With r²SCAN, we obtain for an In atom (bonded to 5 O; 2.69 Å from the defect) at interstitial H (charge +1; as a hydroxyl; nearest metals Ga at 2.5 Å, In at 2.7 Å, In at 2.8 Å, Ga at 3.1 Å and In at 3.1 Å) in amorphous form of InGaZnO4 (remark: not checked against measurements; a learned potential made the glass; without the cell's charged background, about 0.2 eV higher per unit of positive charge; with the core hole its sign may differ) an initial-state In 1s binding-energy shift (relative to its element's mean in the defect-free film) of 0.07 eV and an initial-state In 1s binding-energy shift (relative to the same atom without the defect) of 0.31 eV.